Within r²SCAN, an O atom (neighbours Ga at 1.80 Å (which has 4 O), Ga at 1.90 Å (4 O), Zn at 2.01 Å (5 O); 3.42 Å from the defect) at an O vacancy holding two H (charge 0; as two H on metals; the missing O was bonded to 4 In; nearest metals In at 2.1 Å, In at 2.3 Å, In at 2.3 Å, In at 2.5 Å and Zn at 3.5 Å) in low-density non-crystalline InGaZnO₄ (mass density 5.53 g/cm³) (remark: such values missed their lab check; a learned potential made the glass; the structure isn't a minimum in HSE06) is found to have a quadrupole coupling C_Q of ¹⁷O of 5.14 MHz and a field-gradient asymmetry η of 0.69.